Simulation summary

When the etch step (*O)2SiCl2 + Cl2(g) → (*O)SiCl3 + *OCl (Cl2 breaking the Si-O back bond; once the site has reacted with 1 HCl) on α-cristobalite SiO2(101) surface with 4.9 single silanols/nm² (1.63 nm² surface cell) is calculated with transition-state theory on HSE06-D3(BJ)//r2SCAN+rVV10 with a ωB97M-V cluster correction (remark: r2SCAN+rVV10 missed its lab check on barriers; a lower path may exist; this method's largest rise lies between other states), the base-10 logarithm of the reaction rate in s⁻¹ per unoccupied site, starting from the gaseous reactant at 1 Torr and 25 °C is -50.2, the base-10 logarithm of the reaction rate in s⁻¹ per unoccupied site, starting from the gaseous reactant at 1 Torr and 250 °C is -27.9, the base-10 logarithm of the reaction rate in s⁻¹ per unoccupied site, starting from the gaseous reactant at 1 Torr and 600 °C is -15.9, the log10(k/s⁻¹) for barrier crossing from the adsorbed state at 25 °C is -45.4, the log10(k/s⁻¹) for barrier crossing from the adsorbed state at 250 °C is -21.0 and the log10(k/s⁻¹) for barrier crossing from the adsorbed state at 600 °C is -8.0.